Simulation summary

- Ge2LaMnPd (#119), biaxially strained by +2% in the (110) plane: r²SCAN lattice parameter a 4.292 Å, lattice constant c 10.88 Å, volumetric mass density 7.390 g/cm3, mean nearest-neighbour (NN) spacing 2.712 Å, shortest bond length from Mn to its first coordination sphere 2.578 Å, largest Mn–ligand distance in the first coordination shell 2.578 Å
- LaSe2Tl (#194): PET-OMAD-S (machine-learned potential) (remark: without LO-TO splitting) highest-frequency Γ mode without LO–TO splitting 158 1/cm